At the SevenNet-l3i5+D3(BJ) (machine-learned potential) level, Ta2O5 (tantalum pentoxide) [Pbam] shows an energy relative to the I4/mmm phase of -72.34 meV atom⁻¹. According to PBE+D3(BJ), ordered AlSe0.75S0.25 [P3m1] (+1.6% biaxial strain in the (0001) plane) has a frequency of the lowest Γ-point optical mode (negative values denote imaginary frequencies) of 24.57 cm⁻¹, an ε∞ (isotropic average) of 6.529 and a n∞ (orientational average) of 2.555.